First-principles data

SrLaMgTaO$_6$ (Pc), Tm substitutional on La, optimal growth conditions for forming the defect by r2SCAN with HSE06 band edges (remark: further charges may be stable) → formation energy with Fermi level in mid gap 0.64 eV
Cd$_2$OS (Cmc2$_1$) by DFT-r2SCAN → rms displacement at 298 K (S, a) 0.108 Å, rms displacement at 298 K (S, b) 0.117 Å, rms displacement at 298 K (S, c) 0.136 Å
Sr$_5$Co$_3$F$_{19}$ (Cc) by DFT-HSE06 → theoretical band gap 3.8 eV
tr3-calcium disilicide by HSE06 with spin–orbit coupling → undoped Seebeck coefficient with scattering by density of states (300 K) 37 μV/K, undoped Seebeck coefficient with scattering by density of states (600 K) 80 μV/K, undoped Seebeck coefficient with scattering by density of states (900 K) 79 μV/K
La4IrZn3 (P4/mmm) by DFT-r2SCAN → energy above hull 75 meV/atom, cohesive energy 3.83 eV/atom, states at Fermi level 0.85 per eV per atom, unenhanced Sommerfeld coefficient 16.00 mJ/(mol K²), density 7.62 g/cm³, cohesive energy with spin-orbit coupling 3.69 eV/atom
Li$_2$Tl$_2$IrO$_6$ (C2/m) by DFT-r2SCAN → field gradient Vzz (Ir) 11.2 ×10²¹ V/m², field gradient's asymmetry (Ir) 0.50, quadrupole coupling size (Ir) 221 MHz, highest NQR line (Ir) 115 MHz
rhombohedral lanthanum aluminium oxide, N–N complex (N$_{\mathrm{O}}$–N$_{\mathrm{O}}$) by DFT-r2SCAN (remark: the host may rearrange around N_O(+2)) → binding energy (positive if they attract) (N_O(+2) + N_O(+2) → N_O–N_O(+4)) 3.56 eV, binding energy (positive if they attract) (N_O(0) + N_O(+2) → N_O–N_O(+2)) 3.15 eV
Sc$_7$Pt$_2$Te$_2$ (Imm2) by DFT-r2SCAN → Curie Weiss temperature 12 K